Simulation summary

[r2SCAN+rVV10] NiCu2V18P3 (P3, trigonal): N(E) within ~0.4 eV of EF = 1.050 states/eV per atom
[HSE06] ZnRh3Ca2 (R-3m, rhombohedral), neutral Ca on the Zn site (CaZn), cell size N_atoms = 24: N(E) within ~0.4 eV of EF = 0.401 states/eV per atom
[r2SCAN+D3(BJ)] AlAg3Au12 (P4/mmm, tetragonal): N(E) within ~0.4 eV of EF = 0.283 states/eV per atom
[PBEsol] V4Ru3Co (P4/mmm), Fe substituting for Ru (8-fold site), 1 in 12: N(E) within ~0.4 eV of EF = 1.323 states/eV per atom, spin polarisation near the Fermi level = 8.28 %, total magnetization of the cell = 9.973 Bohr magnetons, maximum atom-resolved spin moment = 1.895 Bohr magnetons
[WC] Cu9LaSr2 (C2/m, monoclinic): N(E) within ~0.4 eV of EF = 0.529 states/eV per atom
[HSE06] In2Mg4N (I4_1/amd, tetragonal), neutral N vacancy (VN), cell size N_atoms = 28: N(E) within ~0.4 eV of EF = 0.209 states/eV per atom
[r2SCAN] Cu2NiAsS4 (I-42m), Cd substituting for Ni, 1 in 4: N(E) within ~0.4 eV of EF = 0.444 states/eV per atom
[PBEsol] Pt4La (I4/mmm, tetragonal): N(E) within ~0.4 eV of EF = 1.033 states/eV per atom, Hill shear modulus = 25.00 GPa, VRH-averaged elastic modulus E = 71.50 GPa, c11 = 233.8 GPa, c12 = 164.4 GPa, c13 = 133.3 GPa
[LDA] Hf5ZrC3N3 (Amm2): N(E) within ~0.4 eV of EF = 0.225 states/eV per atom
[EV93] TiHfP (P31m, trigonal), neutral Ti vacancy (VTi), cell size N_atoms = 27: N(E) within ~0.4 eV of EF = 0.575 states/eV per atom
[HSE06] Ga3N2As (P3m1, trigonal), Si incorporated on the Ga sublattice (SiGa) (site 3 of 6), 1 out of 18: N(E) within ~0.4 eV of EF = 0.106 states/eV per atom
[rev-vdW-DF2] TaZr2HfSe8 (P2/m, monoclinic): N(E) within ~0.4 eV of EF = 0.313 states/eV per atom